Calculated properties

quartz (silicon(IV) oxide) in P3$_{2}$21, #154, S dopant on an O site complexed with a Zr dopant on a Si site (S$_\text{O}$–Zr$_\text{Si}$), net spin 1 μB at charge -1 and 0 μB at charge -2 / HISS (remark: it has rearranged away from the named sites; this method missed its lab check) / transition level above valence band (-1/-2): 8.07 eV / transition level below conduction band (-1/-2): 0.90 eV
Lu_Mo point defect in suspended monolayer 2H-MoS$_{2}$ / r²SCAN+rVV10 (remark: such values missed their lab check) / transition level above valence band (-1/-2): 1.84 eV / transition level below conduction band (-1/-2): -0.07 eV / transition level relative to the vacuum level (-1/-2): -4.32 eV
InAlP2 in P-4m2, Ru on Al's site / hybrid DFT (HSE06) (remark: less sure for a partly filled d or f shell; a charge may not be stable) / transition level above valence band (-1/-2): 2.11 eV / transition level below conduction band (-1/-2): 0.15 eV
α-gallium mononitride, B dopant on a Ga site complexed with an In dopant on a Ga site (B$_\text{Ga}$–In$_\text{Ga}$), in its lowest form at each charge / DFT (r2SCAN) (remark: one charge would lose its carrier to a band; not checked against measurements) / transition level above valence band (+1/0): -0.32 eV / pressure coefficient of the transition level's height above the valence band (+1/0): -43 meV/GPa / pressure coefficient of the transition level's depth below the conduction band (+1/0): 79 meV/GPa
zinc-blende cadmium monosulfide, Li interstitial defect (Li$_\text{i}$) / DD-RSH-CAM + a hydrogenic model with r²SCAN's band mass (remark: a lower state may be missing; this method missed its lab check) / transition level above valence band (+1/0): 2.65 eV / transition level below conduction band (+1/0): 0.03 eV; vs experiment: CdS (P63mc): defect level below the conduction band 28 meV (for Li, donor, interstitial)
an extra Sn atom in amorphous HfO2, mean over cells' lowest sites / r²SCAN+rVV10 on r²SCAN geometries (remark: not checked against measurements; a learned potential made the glass; an electronic state is unsure) / transition level above valence band (+2/+1): 3.08 eV / transition level above valence band (+1/0): 3.10 eV
HfO2 in Pca21, Sr on Hf's site next to Sr on Hf's site, in its lowest form at each charge / hybrid DFT (HSE06) (remark: not checked against measurements) / transition level above valence band (0/-1): 0.93 eV / pressure coefficient of the transition level's height above the valence band (0/-1): 3 meV/GPa / pressure coefficient of the transition level's depth below the conduction band (0/-1): 6 meV/GPa
4H-carborundum in P6$_{3}$mc, #186, As dopant on a Si site complexed with a vacancy on the Si sublattice (As$_\text{Si}$–V$_\text{Si}$), on the hexagonal site of Si and the quasi-cubic site of Si, net spin 1 μB at charge -2 and 0 μB at charge -3, in a metastable form at charge -2 / HISS (remark: this method missed its lab check) / transition level above valence band (-2/-3): 3.10 eV / transition level below conduction band (-2/-3): 0.58 eV
C in Fd-3m, Ge on C's site next to Mg on C's site, net spin 0 μB at charge 0 and 1 μB at charge -1 / DFT (r2SCAN) (remark: it has rearranged away from the named sites; this method missed its lab check) / transition level above valence band (0/-1): 3.89 eV / transition level below conduction band (0/-1): 0.47 eV
rhombohedral barium metatitanate, Ta dopant on a Ba site (Ta$_\text{Ba}$) / DD-RSH-CAM (remark: spin-orbit coupling matters here, and is left out; less sure for a partly filled d or f shell) / transition level above valence band (+3/+2): 3.62 eV / transition level below conduction band (+3/+2): 1.57 eV
baddeleyite (zirconium(IV) oxide), Ba dopant on a Zr site (Ba$_\text{Zr}$) / hybrid DFT (HSE06) (remark: the host's gap may be too narrow) / transition level above valence band (+2/0): 1.16 eV / transition level below conduction band (+2/0): 4.13 eV
alpha-aluminum(III) oxide, Mo dopant on an Al site (Mo$_\text{Al}$), net spin 2 μB at charge +1 and 3 μB at charge 0 / HISS (remark: this method missed its lab check) / transition level above valence band (+1/0): 3.90 eV / transition level below conduction band (+1/0): 5.55 eV
wurtzite aluminium nitride in P6$_{3}$mc, #186, Ca dopant on an Al site complexed with a H interstitial defect (Ca$_\text{Al}$–H$_\text{i}$), in its lowest form at each charge / DFT (r2SCAN) (remark: the pair may not be bound; not checked against measurements) / transition level above valence band (0/-2): 3.55 eV / pressure coefficient of the transition level's height above the valence band (0/-2): 8 meV/GPa / pressure coefficient of the transition level's depth below the conduction band (0/-2): 34 meV/GPa
rhombohedral yttrium oxide fluoride, Cr interstitial defect (Cr$_\text{i}$) / DD-RSH-CAM (remark: a lower state may be missing; less sure for a partly filled d or f shell; the host's gap may be too wide; this method missed its lab check) / transition level above valence band (+3/+2): 3.36 eV / transition level below conduction band (+3/+2): 5.17 eV / transition level above valence band (+2/+1): 6.35 eV / transition level below conduction band (+2/+1): 2.17 eV
wurtzite beryllium monoxide, Nb dopant on a Be site (Nb$_\text{Be}$) / DD-RSH-CAM (remark: less sure for a partly filled d or f shell; a charge may not be stable; an unsure finite-size correction; the host's gap may be too wide) / transition level above valence band (-4/-5): 11.41 eV / transition level below conduction band (-4/-5): 0.25 eV
added Co atom in a-AlN, mean over cells' lowest sites / PBEsol on r²SCAN geometries (remark: not checked against measurements; a learned potential made the glass; an electronic state is unsure; charge or spin leaves the guest in some cells; inside a band) / transition level above valence band (+3/+2): -0.40 eV
diamond cubic elemental silicon in Fd-3m, #227, Te on a lattice site complexed with a C interstitial defect (Te$_\text{Si}$–C$_\text{i}$), net spin 0 μB at charge +2 and 1 μB at charge +1 / hybrid DFT (HSE06) / transition level above valence band (+2/+1): 0.36 eV / transition level below conduction band (+2/+1): 0.78 eV
2H-molybdenum(IV) selenide, Ag dopant on a Mo site (Ag$_\text{Mo}$) / r²SCAN+rVV10 with HSE06 band edges (remark: not converged with the cell's size; less sure for a partly filled d or f shell) / transition level above valence band (+1/0): 0.23 eV / transition level below conduction band (+1/0): 1.16 eV
rhombohedral dibismuth tritelluride in R-3m, #166, Ge dopant on a Te site (Ge$_\text{Te}$), on the 6c site with 3 Bi + 2 Te neighbours at a mean 3.36 Å / r²SCAN+rVV10 with HSE06 band edges (remark: spin-orbit coupling matters here, and is left out; a charge may not be stable; this method missed its lab check) / transition level above valence band (+4/-2): 0.28 eV / transition level below conduction band (+4/-2): 0.57 eV
NO on Se's site in free-standing monolayer InSe / r²SCAN+rVV10 (remark: such values missed their lab check) / transition level above valence band (+2/+1): -0.87 eV / transition level below conduction band (+2/+1): 2.94 eV / transition level relative to the vacuum level (+2/+1): -7.14 eV / transition level above valence band (+1/0): 0.55 eV / transition level below conduction band (+1/0): 1.52 eV / transition level relative to the vacuum level (+1/0): -5.72 eV
wurtzite zinc monoxide, Li dopant on a Zn site complexed with a Li dopant on a Zn site (Li$_\text{Zn}$–Li$_\text{Zn}$), in its lowest form at each charge / hybrid DFT (HSE06) (remark: not checked against measurements) / transition level above valence band (0/-1): 0.69 eV / pressure coefficient of the transition level's height above the valence band (0/-1): -34 meV/GPa / pressure coefficient of the transition level's depth below the conduction band (0/-1): 50 meV/GPa
zircon-type hafnium(IV) silicate, La dopant on a Hf site complexed with a H interstitial defect (La$_\text{Hf}$–H$_\text{i}$), in its lowest form at each charge / HSEsol (remark: not checked against measurements) / transition level above valence band (+1/0): 0.25 eV / pressure coefficient of the transition level's height above the valence band (+1/0): 3 meV/GPa / pressure coefficient of the transition level's depth below the conduction band (+1/0): 20 meV/GPa
diamond-cubic germanium in Fd-3m, #227, N on a lattice site complexed with an O interstitial defect (N$_\text{Ge}$–O$_\text{i}$), net spin 1 μB at charge 0 and 0 μB at charge -1 / DD-r²SCAN / transition level above valence band (0/-1): 0.33 eV / transition level below conduction band (0/-1): 0.38 eV
HfZrO4 in Pc, vacancy of Hf, net spin 0 μB at charge 0 and 1 μB at charge -1 / HISS (remark: the same atoms are lower as another defect; this method missed its lab check) / transition level above valence band (0/-1): 2.09 eV / transition level below conduction band (0/-1): 4.41 eV